DFT results

| Crystal | Space group | Case | Theory | Remark | E$_{surf}$ [J/m^2] | lab value |
|---|---|---|---|---|---|---|
| hcp Au | P63/mmc | (11-20) surface, 7.2 Å film | LDA | doubtful: it includes the strain energy of another functional's geometry | 1.66 | Au (fcc, Fm-3m): mean surface energy 1.4 J/m² |